Computed values

At the r2SCAN level, Ga3PAs2 in I-4m2 shows a cell parameter a of 3.957 Å, a lattice constant c of 16.76 Å, a ρ of 4.934 g/cm^3, an average distance from each atom to its closest neighbor of 2.413 Å, a shortest bond length from Ga to its first coordination sphere of 2.386 Å and a distance from Ga to its farthest first-shell neighbor of 2.441 Å.
At the vdW-DF-cx level, defect chalcopyrite CdAl2Te4 in I-4 shows a formation energy per atom of -0.43 eV atom⁻¹.
According to r2SCAN, CsPbTlCl6 in P312 (+1% biaxial strain in the (11-20) plane) has a perpendicular strain ε⊥ along the (11-20) normal of -1.292 %.
According to r2SCAN, SnSSe in P-3m1 (remark: doubtful: it includes the strain energy of another functional's geometry) has a formation energy per atom of -0.45 eV atom⁻¹.